Task: estimate the BEEF-vdW result for ordered Ag4Al0.5Ga2.5 (#6) (remark: doubtful: it includes the strain energy of another functional's geometry).
Answer: energy of mixing from Ag4Al3 and Ag4Ga3 in the R3m structure 3.394 meV/atom